DFT results

[HSE06] monoclinic CuSnCl3 (space group Pm, No. 6): E_form = -0.8 eV atom⁻¹
[PBEsol] triclinic V3Mn2ReCo3Pt3 (space group P-1, No. 2), -1.5% biaxial strain in the (100) plane (remark: doubtful): density of states N(E) averaged over approximately EF ± 0.4 eV = 0.810 states/eV per atom, spin polarisation in the vicinity of the Fermi level = -0.94 %, largest single-site spin moment (m_max) = 2.046 μB, strain energy = 9.555 meV/atom, mean in-plane stress σ∥ (positive = tensile) = -8.514 GPa
[SCC-DFTB+LJ (tight binding)] monoclinic C22H14N2O2S (space group C2/c, No. 15), +0.8% biaxial strain in the (100) plane (remark: doubtful): conduction-band effective mass = 8.73 m_0
[HSE06] cubic Ca8Rh (space group Fm-3m, No. 225): longitudinal wave velocity of the polycrystalline aggregate = 3.861 km s⁻¹, polycrystalline transverse sound velocity = 2.056 km s⁻¹, ΘD (elastic) = 200.2 K
[SevenNet-l3i5 (machine-learned potential)] hexagonal W2Ir3Ni3 (space group P-6m2, No. 187): atomic volume = 14 Å³/atom
[PBEsol] LaPdCuZn (space group R3m): atomic volume = 19 Å³/atom
[PET-OMAD-S (machine-learned potential)] rhombohedral Ga3AlBN5 (space group R3m, No. 160): atomic volume = 10 Å³/atom
[HISS] CoNi4 (space group I4/m): net magnetic moment μ = 1.0 μB per atom
[r²SCAN+rVV10] hexagonal InAl11O17 (space group P63/mmc, No. 194), +2% biaxial strain in the (10-10) plane, other dimensions held: strain energy = 10.12 meV/atom, mean in-plane stress σ∥ (positive = tensile) = 7.287 GPa
[PBEsol] orthorhombic BaYCuS2Te (space group Cmcm, No. 63), on the lattice of BaLaCuS2Te: conduction-band effective mass = 0.66 m_0
[r2SCAN] trigonal Cr2TaWN4 (space group P3, No. 143): density of states N(E) averaged over approximately EF ± 0.4 eV = 0.405 states/eV per atom, spin polarisation in the vicinity of the Fermi level = 6.03 %, largest single-site spin moment (m_max) = 1.856 μB
[r2SCAN] hexagonal MgBi (space group P63/mmc, No. 194), on the lattice of LiBi (remark: doubtful): density of states N(E) averaged over approximately EF ± 0.2 eV = 0.396 states/eV per atom
[evGW0@PBEsol] Zn2AlNS2 (space group Cmc21): calculated smallest direct gap = 3.813 eV
[PET-OMAD-S+D3(BJ) (machine-learned potential)] monoclinic WMo2S2Se4 (space group Cm, No. 8): bulk elastic modulus = 74 GPa
[WC] tetragonal W2IrPtNi2 (space group P4mm, No. 99), on the lattice of W2CoPtNi2 (remark: doubtful): density of states N(E) averaged over approximately EF ± 0.2 eV = 0.958 states/eV per atom
[v2-sregTM] rhombohedral UAu2Sn (space group R-3m, No. 166): density of states N(E) averaged over approximately EF ± 0.4 eV = 1.102 states/eV per atom, largest single-site spin moment (m_max) = 2.420 μB
[PET-MAD-S 1.6 (machine-learned potential)] trigonal CsHgTlCl6 (space group P312, No. 149): atomic volume = 35 Å³/atom
[r2SCAN] orthorhombic Sn2Hg2SeTe3 (space group Cmmm, No. 65): density = 7.904 g cm⁻³, mean distance to the closest neighbouring atom = 3.022 Å, cell parameter a = 8.596 Å, lattice parameter b = 12.49 Å, c lattice constant = 4.306 Å, average distance from the Hg site to its 6 nearest neighbors = 3.069 Å
[r2SCAN] rhombohedral Hg7Se5Te2 (space group R3m, No. 160): density = 7.777 g cm⁻³, mean distance to the closest neighbouring atom = 2.699 Å, cell parameter a = 4.459 Å, c lattice constant = 76.41 Å, average distance from the Hg site to its 4 nearest neighbors = 2.732 Å
[PET-OMat-S (machine-learned potential)] tetragonal MgMnCu4Zn2 (space group P4/mmm, No. 123), -3% biaxial strain in the (100) plane: strain energy = 17.33 meV/atom, mean in-plane stress σ∥ (positive = tensile) = -7.441 GPa
[PBEsol] orthorhombic ordered HgSe0.25S0.75 (space group Cmmm, No. 65): density of states N(E) averaged over approximately EF ± 0.2 eV = 0.458 states/eV per atom
[r2SCAN] monoclinic gallium antimonate (space group C2/m, No. 12): atomic volume = 12 Å³/atom
[PET-OMat-S (machine-learned potential)] tetragonal KHg4Bi3 (space group P4/mmm, No. 123), -3% biaxial strain in the (001) plane: atomic volume = 34 Å³/atom
[r2SCAN] MnCo2In (space group Fm-3m): ΘD (elastic) = 387.8 K